HSE06 on r²SCAN geometries run on underdense amorphous InGaZnO4 of density 5.53 g/cm³, O atom (bonded to 1 Ga and 2 Zn; to 1 Ga and 3 Zn without the defect; 1.60 Å from the defect) at interstitial H (charge -1; as a hydroxyl; nearest metals Ga at 2.2 Å, Zn at 2.4 Å, In at 2.7 Å, Ga at 2.8 Å and Zn at 2.9 Å) (remark: such values missed their lab check; a learned potential made the glass; metals trap two of the electrons, and in HSE06 such forms are almost never as stable as charge +1; includes a lasting rearrangement of the glass) finished: ¹⁷O quadrupole coupling constant (C_Q) = -2.95 MHz